DFT results

r2SCAN meta-GGA run on ordered Si0.5Ge0.5 (space group Pmma, No. 51), +3% biaxial strain in the (010) plane finished: strain-induced change in total energy = 22.19 meV per atom, mean in-plane stress σ_∥ (positive = tensile) = 5.435 GPa
r2SCAN meta-GGA run on ordered CdS0.5Se0.5 (space group I4_1/amd, No. 141), +1.5% biaxial strain in the (001) plane, other dimensions held finished: strain-induced change in total energy = 5.029 meV per atom, mean in-plane stress σ_∥ (positive = tensile) = 2.372 GPa
PET-OMat-S (machine-learned potential) run on Co2HfSi2 (space group I4/mmm, No. 139), +2% biaxial strain in the (110) plane finished: strain-induced change in total energy = 12.05 meV per atom, mean in-plane stress σ_∥ (positive = tensile) = 7.026 GPa
DFT (PBEsol) run on NaZnAsO4 (space group I-4, No. 82), -1% uniaxial strain along [100] finished: strain-induced change in total energy = 0.161 meV per atom, uniaxial stress (+ tensile, − compressive) = -0.357 GPa
DFT (PBEsol) run on SrPdH6 (space group R-3m, No. 166), -1.5% uniaxial strain along [0001] finished: strain-induced change in total energy = 0.372 meV per atom, uniaxial stress (+ tensile, − compressive) = -0.807 GPa
PET-OMat-S+D3(BJ) (machine-learned potential) run on ordered Ga0.75Al0.25P0.25As0.75 (space group P3m1, No. 156), -1% biaxial strain in the (0001) plane finished: strain-induced change in total energy = 2.356 meV per atom, mean in-plane stress σ_∥ (positive = tensile) = -1.731 GPa
DFT (PBEsol) run on ordered Hg0.5Zn0.5Se0.75Te0.25 (space group Cm, No. 8), +1.2% biaxial strain in the (001) plane finished: strain-induced change in total energy = 1.594 meV per atom, mean in-plane stress σ_∥ (positive = tensile) = 0.786 GPa
BEEF-vdW run on Hf2GeN4 (space group I-42d, No. 122), -1.2% uniaxial strain along [001] finished: strain-induced change in total energy = 1.418 meV per atom, uniaxial stress (+ tensile, − compressive) = -2.827 GPa
r2SCAN meta-GGA run on chalcopyrite BeSiN2 (space group I-42d, No. 122), -0.75% biaxial strain in the (100) plane finished: strain-induced change in total energy = 1.435 meV per atom, mean in-plane stress σ_∥ (positive = tensile) = -3.416 GPa
PET-OMAD-S (machine-learned potential) run on RuSn2 (space group I4/mcm), +1% biaxial strain in the (110) plane finished: strain-induced change in total energy = 2.506 meV per atom, mean in-plane stress σ_∥ (positive = tensile) = 2.092 GPa
DFT (PBEsol) run on Pb2CdSnSe4 (space group R3m, No. 160), +0.8% uniaxial strain along [0001] finished: strain-induced change in total energy = 0.254 meV per atom, uniaxial stress (+ tensile, − compressive) = 0.389 GPa
MACE-MPA-0 (machine-learned potential) run on KNa2BiBr6 (space group R3), +1.6% biaxial strain in the (0001) plane, other dimensions held finished: strain-induced change in total energy = 1.884 meV per atom, mean in-plane stress σ_∥ (positive = tensile) = 0.513 GPa